Computed values

Calculations on the Ge$_\text{S}$ defect in 1T-HfS$_{2}$ (P-3m1) with HSE06 yield a nearest-neighbour Ge–S distance, charge state +4 of 2.40 Å, a Ge off-site displacement, q = +4 of 1.62 Å, a nearest-neighbour Ge–Hf distance, charge state 0 of 2.78 Å, a Ge off-site displacement, q = 0 of 0.33 Å, a nearest-neighbour Ge–Hf distance, charge state -1 of 2.63 Å and a Ge off-site displacement, q = -1 of 0.36 Å.

With r2SCAN+rVV10, we obtain for the Ge$_\text{Mo}$ defect in 2H-MoS$_{2}$ (P6$_{3}$/mmc) (remark: this charge state isn't settled) a nearest-neighbour Ge–S distance, charge state 0 of 2.41 Å and a Ge off-site displacement, q = 0 of 0.03 Å.